DFT results

LDA gives an isolated sheet of Tl5InI6 (thallium indium iodide) a ΔE_mix vs. isostructural 2D InI and 2D TlI of 0.207 meV/atom.
PET-OMAD-S (machine-learned potential) predicts that an isolated sheet of TlIn2I3 (thallium indium iodide) has a ΔE_mix vs. isostructural 2D InI and 2D TlI of -1.213 meV/atom.